Relaxed structures from a DFT study of Re on Al's site in Al4Sb3As (P-43m)

They can include metastable forms and reference structures, such as a clean host or a free molecule. Learned potentials proposed many of the starting structures, and made any amorphous part.

A periodic cell (Al47As12ReSb36, charge +2, atomic moments summing to 1.6 μB), relaxed in r2SCAN+rVV10:
96
Lattice="6.0351 12.0703 6.0351 6.0351 6.0351 -12.0703 -6.0351 12.0703 -6.0351" pbc="T T T"
Al 1.395 16.657 -13.509
Sb 3.014 15.111 -12.08
As -0.006 18.099 -12.045
Sb 3.006 21.112 -12.046
Al 4.587 10.631 -10.674
Al 1.442 13.509 -10.631
Al -1.468 16.638 -10.615
Al 4.58 16.666 -10.617
Al 1.441 19.543 -10.594
Al 4.596 22.698 -10.61
Sb 6.108 9.006 -9.097
Sb 3.043 12.062 -9.056
Sb 6.031 15.096 -9.055
Sb 6.03 21.115 -9.051
Sb 3.013 24.135 -9.053
Sb 6.034 27.141 -9.057
Sb -0.007 15.086 -9.034
Sb 3.016 18.101 -9.042
Sb 0 21.12 -9.044
Al 4.585 7.431 -7.472
Al 1.456 10.602 -7.503
Al -1.437 13.467 -7.486
Al 4.596 13.524 -7.486
Al 1.455 16.651 -7.473
Al 7.471 16.665 -7.48
Al 4.583 19.552 -7.477
Al 1.449 22.69 -7.479
Al 7.473 22.693 -7.486
Al 4.582 25.576 -7.478
Al 7.53 10.657 -7.448
Sb 9.041 15.083 -6.051
Sb 3.038 9.05 -6.042
As 0.025 12.064 -6.042
As 6.031 12.066 -6.038
Sb -3.062 15.041 -5.96
Sb 3.026 15.085 -6.036
As -0.002 18.102 -6.04
As 6.028 18.104 -6.034
Sb 3.013 21.12 -6.036
Sb 9.036 21.117 -6.032
As 6.033 24.135 -6.035
Al 1.439 7.474 -4.594
Al -1.437 10.621 -4.641
Al 4.598 10.615 -4.581
Re -4.646 13.46 -4.645
Al 1.475 13.508 -4.594
Al 7.487 13.516 -4.581
Al 10.589 16.623 -4.555
Al 4.591 16.655 -4.587
Al 7.466 19.547 -4.589
Al 1.454 19.551 -4.582
Al 4.589 22.683 -4.593
Al -1.412 16.692 -4.541
Sb -3.063 12.147 -3.064
Sb 3.013 6.028 -2.992
Sb -0.01 9.074 -3.019
Sb 3.028 12.066 -3.02
Sb 0.024 15.077 -3.03
Sb 6.034 15.085 -3.022
Sb 3.017 18.1 -3.022
Sb 9.04 18.105 -3.022
Sb -0.017 21.118 -3.028
Sb 6.026 21.116 -3.02
Sb 3.014 24.139 -3.03
Al -1.468 7.489 -1.467
Al 1.454 10.63 -1.455
Al 4.592 13.516 -1.452
Al 4.592 19.54 -1.451
Al 1.479 22.658 -1.48
Al 1.396 4.595 -1.448
Al 4.585 7.489 -1.439
Al -1.411 13.567 -1.411
Al 7.476 16.648 -1.446
Al 1.46 16.663 -1.44
Al -1.436 19.556 -1.435
As -0.004 6.063 -0.004
Sb 3.016 9.061 -0.004
As -0.004 12.06 -0.004
As 6.036 12.068 -0.007
Sb 3.018 15.08 -0.006
Sb 9.049 15.08 -0.007
As -0.003 18.095 -0.002
As 6.035 18.099 -0.001
Sb 3.013 21.107 -0.001
Al 1.443 7.51 1.443
Al 4.59 10.63 1.437
Al 1.444 13.528 1.444
Al 7.481 13.511 1.432
Al 4.581 16.658 1.439
Al 1.446 19.536 1.446
Sb 3.01 6.058 3.009
Sb 3.006 12.054 3.007
Sb 6.038 15.083 3
Sb 3.012 18.092 3.013
Al 4.549 13.553 4.549
As 6.012 12.051 6.014

A periodic cell (Al47As12ReSb36), relaxed in r2SCAN+rVV10 with forces of up to 0.14 eV/Å left:
96
Lattice="6.0351 12.0703 6.0351 6.0351 6.0351 -12.0703 -6.0351 12.0703 -6.0351" pbc="T T T"
Re 1.409 19.518 -16.683
Al 1.439 16.671 -13.525
Sb 3.01 15.091 -12.081
As -0.007 18.095 -12.063
Sb 3.012 21.116 -12.068
Al 4.6 10.616 -10.638
Al 1.447 13.513 -10.626
Al -1.453 16.651 -10.618
Al 4.581 16.653 -10.628
Al 1.442 19.544 -10.623
Al 4.584 22.688 -10.625
Sb 6.082 9.005 -9.103
Sb 3.026 12.057 -9.063
Sb 6.029 15.085 -9.056
Sb 3.015 18.1 -9.054
Sb 6.031 21.119 -9.056
Sb 3.014 24.134 -9.055
Sb -0.007 15.079 -9.05
Sb 6.035 27.152 -9.049
Al 4.6 7.47 -7.488
Al 1.453 10.616 -7.489
Al 7.488 10.617 -7.486
Al -1.45 13.506 -7.473
Al 4.584 13.511 -7.488
Al 1.445 16.649 -7.487
Al 7.48 16.654 -7.486
Al 4.585 19.547 -7.484
Al 1.444 22.686 -7.484
Al 7.478 22.689 -7.484
Al 4.585 25.582 -7.484
Sb 3.023 9.044 -6.046
As -6.023 12.08 -6.026
As 0.008 12.061 -6.043
As 6.031 12.059 -6.042
Sb -3.068 15.034 -5.984
Sb 3.015 15.081 -6.04
Sb 9.05 15.085 -6.036
As -0.006 18.095 -6.041
As 6.034 18.099 -6.037
Sb 3.015 21.117 -6.037
Sb 9.045 21.123 -6.036
As 6.033 24.136 -6.036
Sb 3.018 27.154 -6.036
Al 1.446 7.479 -4.59
Al -1.45 10.633 -4.599
Al 4.584 10.614 -4.592
Al 1.449 13.509 -4.593
Al 7.481 13.51 -4.592
Al -1.45 16.652 -4.584
Al 4.585 16.651 -4.592
Al 10.618 16.65 -4.577
Al 1.444 19.545 -4.591
Al 7.48 19.549 -4.588
Al 4.587 22.686 -4.59
Sb -3.066 12.121 -3.072
Sb 3.007 6.024 -3.01
Sb 6.032 9.047 -3.021
Sb -0.009 9.054 -3.025
Sb 3.017 12.064 -3.021
Sb 0.003 15.082 -3.025
Sb 6.033 15.081 -3.022
Sb 3.016 18.1 -3.022
Sb 9.048 18.102 -3.015
Sb -0.001 21.119 -3.023
Sb 6.034 21.119 -3.017
Sb 3.021 24.137 -3.023
Al -1.455 7.484 -1.455
Al 4.583 7.476 -1.452
Al 1.443 10.617 -1.455
Al -1.452 13.523 -1.453
Al 4.586 13.512 -1.45
Al 1.446 16.654 -1.451
Al 1.459 22.683 -1.454
Al 1.435 4.579 -1.434
Al 7.48 16.65 -1.449
Al 4.587 19.547 -1.449
Al -1.449 19.552 -1.45
As -0.005 6.044 -0.007
Sb 3.014 9.049 -0.008
As -0.009 12.062 -0.01
As 6.034 12.065 -0.001
Sb 3.014 15.083 -0.004
As -0.003 18.1 -0.003
As 6.035 18.1 -0.002
Sb 3.021 21.116 0
Al 1.444 7.483 1.444
Al 4.584 10.617 1.444
Al 1.439 13.515 1.44
Al 7.482 13.514 1.446
Al 4.586 16.654 1.443
Al 1.446 19.549 1.446
Sb 3.014 6.034 3.013
Sb 3.014 12.069 3.012
Sb 6.035 15.089 3.01
Sb 3.015 18.099 3.015
Al 4.58 13.528 4.581

A periodic cell (Al47As12ReSb36, charge -1, atomic moments summing to 0.6 μB), relaxed in r2SCAN+rVV10:
96
Lattice="6.0351 12.0703 6.0351 6.0351 6.0351 -12.0703 -6.0351 12.0703 -6.0351" pbc="T T T"
Sb 3.014 12.072 -15.087
Sb 0.002 15.099 -15.086
Al 4.588 13.516 -13.515
Al 1.463 16.699 -13.544
Al 4.577 25.582 -13.524
Sb 3.016 9.054 -12.066
As -0.001 12.074 -12.069
Sb 3.007 15.096 -12.084
As -0.003 18.101 -12.068
As 6.035 18.096 -12.068
Sb 3.022 21.125 -12.08
As 6.032 24.14 -12.069
Al 4.628 10.589 -10.61
Al 1.454 13.517 -10.62
Al -1.445 16.658 -10.62
Al 4.584 16.651 -10.627
Al 7.473 19.548 -10.629
Al 1.451 19.554 -10.634
Al 4.58 22.691 -10.622
Al 7.479 25.595 -10.621
Sb 6.143 8.981 -9.115
Sb -0.002 9.053 -9.051
Sb 3.028 12.049 -9.062
Sb 6.029 15.079 -9.057
Sb 3.017 18.104 -9.057
Sb 9.036 18.101 -9.066
Sb -0.002 21.117 -9.055
Sb 6.036 21.126 -9.051
Sb 3.017 6.035 -9.046
Sb -3.016 12.072 -9.045
Sb -0.011 15.075 -9.046
Sb 3.017 24.145 -9.047
Al 4.622 7.494 -7.507
Al 1.448 10.622 -7.479
Al 7.462 10.611 -7.487
Al 4.58 13.508 -7.484
Al 1.447 16.65 -7.492
Al 7.476 16.649 -7.485
Al 4.586 19.552 -7.484
Al 10.6 19.55 -7.497
Al 1.446 22.689 -7.483
Al 7.484 22.694 -7.473
Al 4.592 25.599 -7.483
Al -1.472 13.531 -7.445
As 12 18.039 -6.096
Sb 3.014 3.018 -6.031
As -0.004 6.038 -6.03
Sb 3.022 9.039 -6.046
Sb -3.02 9.063 -6.027
As 0.002 12.066 -6.036
As 6.018 12.063 -6.028
Sb 3.013 15.081 -6.035
Sb 9.029 15.065 -6.035
As 0.008 18.101 -6.049
As 6.034 18.102 -6.033
Sb 3.022 21.125 -6.033
Sb -3.078 15.018 -5.922
Re -4.694 13.416 -4.692
Al 1.449 7.481 -4.58
Al 4.576 10.614 -4.587
Al -1.473 10.663 -4.57
Al 1.437 13.518 -4.582
Al 7.464 13.505 -4.584
Al -1.45 16.649 -4.605
Al 10.593 16.636 -4.588
Al 4.584 16.654 -4.586
Al 1.45 19.542 -4.601
Al 7.485 19.552 -4.584
Al 4.586 22.701 -4.581
Sb -3.082 12.183 -3.082
Sb -0.001 3.018 -3.01
Sb 3.007 6.015 -3.004
Sb -0.014 9.059 -3.025
Sb 3.013 12.068 -3.015
Sb -0.008 15.09 -3.012
Sb 6.034 15.089 -3.011
Sb -3.016 18.086 -3.015
Sb 3.021 18.109 -3.015
Sb -0.002 21.101 -3.037
Al 4.586 7.474 -1.452
Al -1.453 13.499 -1.453
Al 1.446 16.657 -1.451
Al 1.441 22.673 -1.468
Al 1.461 4.553 -1.404
Al 1.442 10.615 -1.448
Al 4.583 13.517 -1.445
Al 7.482 16.664 -1.443
Al 4.582 19.564 -1.437
As -0.002 6.034 -0.001
Sb 3.013 9.044 -0.003
As 6.034 12.067 0.003
Sb 3.016 15.091 0.005
Al 4.583 10.614 1.446
Al 1.451 7.467 1.453
Al 7.481 13.516 1.457
Al 4.592 16.657 1.456

A periodic cell (Al47As12ReSb36, charge +1, atomic moments summing to 0.8 μB), relaxed in r2SCAN+rVV10:
96
Lattice="6.0351 12.0703 6.0351 6.0351 6.0351 -12.0703 -6.0351 12.0703 -6.0351" pbc="T T T"
Re 1.391 19.497 -16.695
Sb 2.966 18.164 -15.127
Al 4.566 13.527 -13.531
Al 1.406 16.665 -13.516
Sb 3.009 15.109 -12.079
As -0.01 18.103 -12.052
As 6.023 18.105 -12.079
Sb 3.006 21.121 -12.06
Al 4.596 10.625 -10.663
Al 1.447 13.512 -10.631
Al -1.464 16.646 -10.619
Al 4.579 16.666 -10.622
Al 1.44 19.55 -10.608
Al 7.472 19.563 -10.631
Al 4.588 22.699 -10.618
Al 7.478 25.58 -10.624
Sb 6.095 9.004 -9.091
Sb -3.017 12.076 -9.059
Sb 3.037 12.058 -9.058
Sb 6.029 15.098 -9.055
Sb 6.03 21.122 -9.054
Sb 3.01 24.138 -9.055
Sb 9.045 24.134 -9.057
Sb 6.029 27.148 -9.057
Sb -0.005 15.084 -9.045
Sb 3.014 18.107 -9.048
Al 4.588 7.457 -7.479
Al 1.452 10.609 -7.495
Al 7.51 10.648 -7.474
Al -1.448 13.502 -7.473
Al 4.589 13.523 -7.487
Al 1.447 16.655 -7.482
Al 7.473 16.668 -7.483
Al 4.582 19.556 -7.481
Al 1.444 22.692 -7.482
Al 7.474 22.696 -7.484
Al 4.579 25.582 -7.483
Sb 3.029 9.052 -6.038
As 0.018 12.07 -6.045
As 6.031 12.068 -6.041
Sb -3.076 15.033 -5.965
Sb 3.019 15.088 -6.04
Sb 9.043 15.092 -6.045
As -0.012 18.1 -6.042
As 6.027 18.107 -6.035
Sb 3.011 21.122 -6.037
Sb 9.038 21.122 -6.034
As 6.029 24.139 -6.037
Al 1.435 7.484 -4.592
Al -1.449 10.633 -4.632
Al 4.589 10.623 -4.584
Al 1.461 13.515 -4.593
Al 7.482 13.519 -4.585
Al 10.6 16.642 -4.563
Al -1.439 16.677 -4.56
Al 4.586 16.656 -4.589
Al 1.446 19.55 -4.588
Al 7.47 19.551 -4.588
Al 4.583 22.69 -4.591
Sb 3.005 6.03 -3.006
Sb -0.018 9.076 -3.02
Sb 6.029 9.053 -3.014
Sb 3.02 12.072 -3.019
Sb 0.015 15.09 -3.028
Sb 6.032 15.088 -3.021
Sb 3.016 18.106 -3.023
Sb 9.041 18.108 -3.02
Sb -0.011 21.124 -3.031
Sb 6.026 21.121 -3.021
Al 1.445 10.633 -1.453
Al 4.587 13.521 -1.45
Al 4.587 19.548 -1.451
Al 1.467 22.675 -1.473
Al 1.42 4.59 -1.435
Al 4.578 7.487 -1.448
Al -1.435 13.552 -1.44
Al 1.454 16.666 -1.446
Al 7.477 16.655 -1.448
Al -1.44 19.565 -1.441
As -0.005 6.06 -0.007
Sb 3.013 9.062 -0.006
As 6.033 12.073 -0.005
Sb 3.014 15.087 -0.004
Sb 9.045 15.084 -0.006
As -0.005 18.102 -0.004
As 6.031 18.103 -0.002
Sb 3.01 21.114 -0.004
Al 1.441 7.506 1.442
Al 4.585 10.631 1.438
Al 7.478 13.516 1.442
Al 4.582 16.66 1.442
Sb 3.014 6.063 3.011
Sb 3.003 12.066 3.003
Sb 6.035 15.092 3.009
Al 4.557 13.544 4.559
As 6.023 12.07 6.021

A periodic cell (Al23As6ReSb18, charge +2, net moment 2 μB), relaxed in HSE06:
48
Lattice="-6.0351 -6.0351 6.0351 -6.0351 6.0351 6.0351 -6.0351 0 -12.0703" pbc="T T T"
Al -7.523 -1.485 -10.576
Sb -9.065 -0.019 -9.026
Al -7.485 1.398 -7.471
Sb -9.089 -3.059 -5.971
As -6.037 -0.001 -6.018
Sb -9.028 3.01 -6.044
Re -10.665 -4.647 -4.645
Al -10.62 1.457 -4.586
Al -4.6 1.463 -4.558
Al -7.461 -1.431 -4.526
Sb -11.988 -3.068 -3.066
Sb -15.062 -0.023 -3.032
Sb -9.048 0.025 -3.02
Sb -3.023 0 -3.013
Sb -12.081 3.013 -2.999
Al -16.609 -1.485 -1.481
Al -13.505 1.398 -1.453
Al -10.544 -1.43 -1.423
Al -4.588 -1.437 -1.439
Al -7.472 1.467 -1.441
Al -10.668 4.588 -1.435
Sb -9.05 -3.034 0.023
As -12.045 -0.004 -0.01
As -6.039 0.006 -0.001
Sb -9.041 3.052 -0.019
Al -13.498 -1.446 1.403
Al -10.589 1.459 1.431
Al -7.486 4.61 1.447
Al -7.474 -1.44 1.45
Al -4.601 1.443 1.465
Sb -12.084 -2.984 3.026
Sb -6.03 -3.031 3.004
Sb -9.044 0.005 3.011
Sb -15.125 0.071 2.982
Sb -12.039 3.01 3.01
Sb -6.052 3.03 3.011
Al -7.519 -4.54 4.561
Al -10.611 -1.435 4.583
Al -4.653 -1.449 4.596
Al -13.471 1.503 4.624
Al -7.494 1.466 4.576
Sb -9.072 -3.022 6.046
As -12.066 -0.002 6.034
As -6.039 0.027 6.034
Sb -9.057 3.023 6.029
As -6.047 6.015 6.019
Al -7.47 -1.452 7.426
Al -10.606 1.444 7.476

A periodic cell (Al23As6ReSb18, charge +1, net moment 1 μB), relaxed in HSE06 with forces of up to 0.12 eV/Å left:
48
Lattice="-6.0351 -6.0351 6.0351 -6.0351 6.0351 6.0351 -6.0351 0 -12.0703" pbc="T T T"
Al -7.515 -1.473 -10.581
Sb -9.06 -0.001 -9.031
Al -7.483 1.422 -7.469
Al -10.594 4.563 -7.503
Sb -9.093 -3.033 -5.979
As -6.032 0.002 -6.021
Sb -9.034 3.022 -6.034
Re -10.67 -4.62 -4.637
Al -10.62 1.46 -4.576
Al -4.595 1.463 -4.563
Al -7.466 -1.437 -4.544
Sb -12.014 -3.039 -3.06
Sb -15.076 -0.005 -3.016
Sb -9.048 0.016 -3.015
Sb -3.022 0.004 -3.009
Sb -12.076 3.025 -2.992
Al -10.574 -1.438 -1.433
Al -4.58 -1.443 -1.437
Al -13.514 1.425 -1.442
Al -7.477 1.46 -1.439
Al -10.631 4.603 -1.441
Sb -9.049 -3.024 0.019
As -12.055 0 -0.002
As -6.034 0.003 0.003
Sb -9.043 3.04 -0.008
Al -13.508 -1.433 1.437
Al -10.598 1.457 1.439
Al -7.477 -1.444 1.456
Al -4.591 1.449 1.462
Al -7.487 4.602 1.455
Sb -12.082 -2.997 3.029
Sb -6.029 -3.018 3.017
Sb -9.048 0.006 3.015
Sb -15.134 0.07 2.971
Sb -12.042 3.016 3.018
Sb -6.046 3.023 3.013
Al -7.51 -4.547 4.57
Al -10.614 -1.44 4.584
Al -4.62 -1.438 4.6
Al -13.495 1.488 4.605
Al -7.495 1.464 4.58
Sb -9.064 -3.011 6.047
As -12.075 0 6.031
As -6.041 0.029 6.037
Sb -9.058 3.016 6.043
As -6.047 6.024 6.031
Al -7.477 -1.436 7.457
Al -10.619 1.446 7.487

A periodic cell (Al23As6ReSb18, charge -2), relaxed in HSE06:
48
Lattice="-6.0351 -6.0351 6.0351 -6.0351 6.0351 6.0351 -6.0351 0 -12.0703" pbc="T T T"
Al -7.507 -1.476 -10.57
Sb -9.055 0.001 -9.02
Al -7.427 1.505 -7.535
Al -10.564 -1.487 -7.408
As -6.047 0.007 -6.057
As -12.064 0.002 -6.026
Sb -9.019 3.021 -6.032
Sb -9.159 -3.141 -5.875
Re -10.834 -4.825 -4.817
Al -7.51 -1.473 -4.646
Al -10.606 1.459 -4.578
Al -4.604 1.465 -4.629
Al -13.451 -1.492 -4.534
Sb -11.906 -3.144 -3.144
Sb -3.044 0.023 -3.054
Sb -6.052 -3.004 -3.012
Sb -15.042 -0.01 -2.997
Sb -9.04 -0.014 -3.021
Sb -12.059 3.019 -2.988
Al -16.622 -1.471 -1.458
Al -10.662 -1.476 -1.491
Al -4.568 -1.465 -1.461
Al -7.488 1.459 -1.462
Al -10.58 4.661 -1.502
Al -13.541 1.501 -1.38
Sb -9.042 -2.998 -0.014
As -12.062 0.002 -0.002
As -6.032 -0.01 -0.017
Sb -9.064 3.033 -0.015
Al -4.574 1.421 1.438
Al -10.636 1.465 1.449
Al -7.477 -1.456 1.456
Al -13.562 -1.375 1.485
Al -7.488 4.574 1.457
Sb -15.193 0.17 2.904
Sb -12.079 -2.996 3.005
Sb -6.004 -3.002 3.027
Sb -9.05 0.011 3.02
Sb -6.017 2.993 3.003
Al -7.513 -4.543 4.554
Al -10.623 -1.448 4.597
Al -13.547 1.415 4.564
Al -7.473 1.452 4.603
As -6.23 5.879 5.871
Sb -9.049 -3.003 6.049
As -12.081 -0.005 6.052
Sb -9.072 2.986 6.065
Al -10.619 1.407 7.513

A periodic cell (Al23As6ReSb18, charge +4), relaxed in HSE06:
48
Lattice="-6.0351 -6.0351 6.0351 -6.0351 6.0351 6.0351 -6.0351 0 -12.0703" pbc="T T T"
Sb -9.054 -0.007 -9.046
Al -7.525 1.378 -7.426
Sb -9.16 -3.106 -5.957
As -6.026 0.009 -6.021
Sb -9.031 3.037 -6.032
As -12.061 6.017 -6.031
Re -10.649 -4.642 -4.626
Al -10.638 1.471 -4.593
Al -7.43 -1.39 -4.525
Al -4.615 1.452 -4.534
Sb -11.944 -3.108 -3.097
Sb -15.07 -0.021 -3.02
Sb -9.076 0.022 -3.045
Sb -3.037 -0.018 -3.009
Sb -12.09 3.045 -3.008
Al -16.621 -1.476 -1.476
Al -13.46 1.37 -1.487
Al -10.53 -1.386 -1.373
Al -4.608 -1.435 -1.441
Al -7.463 1.452 -1.44
Al -10.678 4.58 -1.418
Sb -9.066 -3.079 0.017
As -12.035 0.012 0.008
As -6.046 -0.003 -0.005
Sb -9.013 3.057 -0.031
Al -13.455 -1.457 1.407
Al -7.469 -1.428 1.444
Al -10.554 1.466 1.42
Al -7.478 4.622 1.448
Al -1.499 -1.476 1.462
Al -4.628 1.445 1.464
Sb -15.14 0.1 2.948
Sb -6.044 -3.059 3.008
Sb -9.046 -0.009 3.007
Sb -12.055 2.981 2.974
Sb -6.062 3.03 3.012
Sb -12.068 -2.987 3.055
Al -4.702 -1.383 4.54
Al -7.519 -4.575 4.574
Al -10.588 -1.437 4.605
Al -7.503 1.468 4.565
Al -13.412 1.494 4.667
As -6.045 0.046 6.032
Sb -9.08 3.016 6.013
Sb -9.058 -3.053 6.059
As -12.037 -0.015 6.053
Al -7.496 -1.411 7.403
Al -10.596 1.446 7.478

A periodic cell (Al23As6ReSb18, charge -3, net moment 1 μB), relaxed in HSE06 with forces of up to 0.12 eV/Å left:
48
Lattice="-6.0351 -6.0351 6.0351 -6.0351 6.0351 6.0351 -6.0351 0 -12.0703" pbc="T T T"
Al -7.488 -1.444 -10.589
Sb -9.054 0.011 -9.03
Al -7.447 1.522 -7.53
Al -10.551 -1.488 -7.411
As -6.042 0.027 -6.069
As -12.068 -0.01 -6.025
Sb -9.037 3.029 -6.021
Sb -9.136 -3.147 -5.898
Re -10.797 -4.772 -4.782
Al -7.505 -1.469 -4.678
Al -10.616 1.464 -4.584
Al -4.588 1.457 -4.629
Al -13.457 -1.495 -4.517
Sb -11.934 -3.151 -3.119
Sb -3.032 0.005 -3.052
Sb -6.071 -3.007 -3.019
Sb -15.046 0.003 -2.994
Sb -9.053 -0.038 -3.034
Sb -12.055 3.031 -3.002
Sb -6.051 3.02 -3.043
Al -10.695 -1.475 -1.485
Al -4.57 -1.486 -1.47
Al -7.501 1.44 -1.472
Al -10.583 4.683 -1.518
Al -16.631 -1.436 -1.435
Al -13.537 1.512 -1.388
Sb -9.045 -3.002 -0.033
As -12.074 0.017 0.01
As -6.032 -0.022 -0.029
Sb -9.08 3.022 -0.026
Al -7.483 -1.467 1.446
Al -4.581 1.42 1.427
Al -13.577 -1.362 1.49
Al -10.64 1.464 1.458
Al -7.487 4.537 1.457
Sb -15.18 0.188 2.911
Sb -6.011 -3 3.033
Sb -9.053 -0.002 3.023
Sb -6.002 2.986 3.009
Al -7.499 -4.565 4.568
Al -10.63 -1.472 4.594
Al -13.533 1.394 4.575
Al -7.471 1.449 4.601
As -6.175 5.925 5.909
Sb -9.043 -3.009 6.046
As -12.072 -0.029 6.066
Sb -9.066 2.983 6.072
Al -10.623 1.409 7.516

A periodic cell (Al23As6ReSb18, charge +3, net moment 1 μB), relaxed in HSE06:
48
Lattice="-6.0351 -6.0351 6.0351 -6.0351 6.0351 6.0351 -6.0351 0 -12.0703" pbc="T T T"
Al -7.509 1.391 -7.468
Al -10.576 4.546 -7.512
Sb -9.14 -3.088 -5.981
As -6.039 -0.005 -6.034
Sb -9.024 3.02 -6.038
Re -10.673 -4.652 -4.63
Al -10.625 1.472 -4.593
Al -4.617 1.452 -4.559
Al -7.436 -1.41 -4.522
Sb -11.967 -3.085 -3.045
Sb -15.065 -0.022 -3.018
Sb -9.055 0.029 -3.036
Sb -3.025 0.001 -3.015
Sb -12.091 3.013 -3.004
Al -4.593 -1.431 -1.45
Al -10.545 -1.401 -1.41
Al -13.482 1.393 -1.448
Al -7.471 1.466 -1.443
Al -10.674 4.577 -1.44
Sb -9.055 -3.057 0.015
As -12.041 0.002 0.005
As -6.035 0.01 -0.015
Sb -9.038 3.055 -0.026
Al -13.487 -1.446 1.409
Al -7.458 -1.417 1.444
Al -10.572 1.463 1.428
Al -7.487 4.609 1.443
Al -1.494 -1.486 1.482
Al -4.612 1.443 1.461
Sb -12.075 -2.986 3.04
Sb -6.036 -3.043 3.003
Sb -9.046 -0.001 3.009
Sb -3.034 -0.019 3.033
Sb -15.138 0.08 2.997
Sb -12.039 2.998 2.998
Sb -6.053 3.035 3.006
Al -7.507 -4.562 4.569
Al -10.602 -1.43 4.599
Al -4.671 -1.416 4.587
Al -13.443 1.492 4.633
Al -7.49 1.472 4.572
As -12.057 -0.008 6.044
As -6.042 0.04 6.037
Sb -9.071 3.016 6.018
As -6.039 6.004 6.024
Sb -9.055 -3.037 6.053
Al -7.473 -1.428 7.425
Al -10.6 1.441 7.476

A periodic cell (Al23As6ReSb18, net moment 2 μB), relaxed in HSE06:
48
Lattice="-6.0351 -6.0351 6.0351 -6.0351 6.0351 6.0351 -6.0351 0 -12.0703" pbc="T T T"
Sb -9.058 -0.016 -9.026
Al -7.45 1.455 -7.515
Al -10.615 -1.469 -7.424
As -12.069 0.015 -6.024
As -6.023 0.02 -6.046
Sb -9.02 3.018 -6.039
Sb -9.063 -3.035 -5.902
Re -10.731 -4.694 -4.746
Al -13.473 -1.468 -4.57
Al -7.448 -1.417 -4.569
Al -10.61 1.463 -4.578
Al -4.59 1.473 -4.593
Sb -11.936 -3.067 -3.078
Sb -15.067 -0.017 -3.002
Sb -9.036 0.018 -3.012
Sb -3.037 0.003 -3.035
Sb -12.073 3.017 -2.987
Al -10.606 4.644 -1.489
Al -4.577 -1.452 -1.441
Al -10.591 -1.446 -1.446
Al -13.529 1.447 -1.406
Al -7.473 1.469 -1.445
Sb -9.031 -3.007 0.012
As -12.051 0 0.002
As -6.03 0 -0.001
Sb -9.059 3.046 -0.025
Al -10.606 1.464 1.442
Al -7.491 4.587 1.446
Al -7.462 -1.451 1.465
Al -13.537 -1.4 1.458
Al -4.58 1.435 1.454
Sb -12.079 -2.99 3.012
Sb -6.014 -3.02 3.039
Sb -9.045 0.002 3.017
Sb -15.133 0.149 2.951
Sb -12.053 3.025 3.02
Sb -6.04 3.005 3.001
Al -7.524 -4.564 4.561
Al -10.616 -1.447 4.591
Al -13.503 1.467 4.595
Al -7.483 1.452 4.59
Al -4.574 4.548 4.571
As -12.076 -0.003 6.039
Sb -9.078 2.985 6.045
As -6.154 5.937 5.965
Sb -9.05 -3.007 6.056
Al -10.623 1.423 7.503
Al -7.533 4.528 7.517

A periodic cell (Al23As6ReSb18), relaxed in HSE06 with forces of up to 0.18 eV/Å left:
48
Lattice="-6.0351 -6.0351 6.0351 -6.0351 6.0351 6.0351 -6.0351 0 -12.0703" pbc="T T T"
Al -7.491 -1.461 -10.6
Sb -9.061 -0.011 -9.039
Al -10.626 -1.456 -7.457
Al -7.477 1.439 -7.489
Al -10.606 4.578 -7.482
As -12.059 -6.023 -6.014
Sb -9.079 -3.061 -5.99
As -12.067 0.015 -6.031
As -6.036 -0.001 -6.034
Sb -9.037 3.012 -6.039
Re -10.637 -4.608 -4.625
Al -13.496 -1.453 -4.587
Al -7.483 -1.45 -4.58
Al -10.612 1.459 -4.582
Al -4.59 1.451 -4.581
Sb -12.019 -3.067 -3.059
Sb -15.081 -0.013 -3.023
Sb -9.043 0.007 -3.019
Sb -3.012 0.007 -3.01
Sb -12.073 3.01 -3.006
Al -10.598 -1.455 -1.457
Al -10.629 4.6 -1.46
Al -4.583 -1.452 -1.449
Al -13.521 1.439 -1.445
Al -7.477 1.458 -1.449
Sb -9.047 -3.025 0.001
As -12.057 -0.004 -0.013
As -6.028 0.003 0.001
Sb -9.054 3.029 -0.012
Al -13.521 -1.433 1.435
Al -10.61 1.449 1.44
Al -7.492 4.592 1.447
Al -7.477 -1.452 1.451
Al -4.581 1.45 1.456
Sb -12.077 -3.004 3.012
Sb -6.034 -3.013 3.024
Sb -9.044 0.004 3.017
Sb -15.134 0.053 2.967
Sb -12.062 3.015 3.012
Sb -6.037 3.027 3.015
Al -7.489 -4.57 4.591
Al -10.62 -1.444 4.583
Al -13.518 1.458 4.58
Al -7.482 1.459 4.589
Sb -9.057 -3.004 6.04
As -12.077 0.002 6.035
Sb -9.054 3.018 6.044
Al -10.624 1.447 7.491

A periodic cell (Al23As6ReSb18, charge -2, net moment 2 μB), relaxed in HSE06:
48
Lattice="-6.0351 -6.0351 6.0351 -6.0351 6.0351 6.0351 -6.0351 0 -12.0703" pbc="T T T"
Sb -9.043 0.002 -9.044
Al -7.471 1.49 -7.487
Al -10.557 -1.479 -7.434
Sb -9.054 -3.094 -5.956
As -12.059 -0.013 -6.024
As -6.029 0.021 -6.046
Sb -9.05 3.03 -6.019
Re -10.724 -4.61 -4.675
Al -7.483 -1.452 -4.633
Al -10.616 1.466 -4.583
Al -4.578 1.46 -4.603
Al -13.477 -1.474 -4.526
Sb -12.002 -3.071 -3.012
Sb -6.051 -3.005 -3.009
Sb -15.069 0.004 -2.998
Sb -9.053 -0.019 -3.026
Sb -3.014 0.003 -3.032
Sb -12.057 3.033 -3.02
Al -4.569 -1.47 -1.456
Al -7.494 1.446 -1.463
Al -10.595 4.659 -1.504
Al -10.653 -1.447 -1.442
Al -13.51 1.491 -1.425
Sb -9.036 -3.007 -0.011
As -12.068 0.022 0.018
As -6.03 -0.01 -0.015
Sb -9.073 3.028 -0.022
Al -4.568 1.432 1.433
Al -7.485 4.557 1.448
Al -7.476 -1.459 1.456
Al -13.562 -1.385 1.48
Al -10.629 1.47 1.46
Sb -15.161 0.147 2.932
Sb -12.081 -3.012 3.002
Sb -6.02 -3.006 3.039
Sb -9.052 0.002 3.023
Sb -6.019 2.987 3.001
Al -7.472 -4.601 4.591
Al -10.621 -1.466 4.593
Al -13.531 1.414 4.575
Al -7.47 1.442 4.602
Al -4.588 4.582 4.586
Sb -9.03 -3.01 6.04
As -6.051 5.993 6.003
As -12.07 -0.012 6.05
Sb -9.059 2.992 6.058
Al -10.624 1.43 7.51
Al -7.478 4.591 7.477
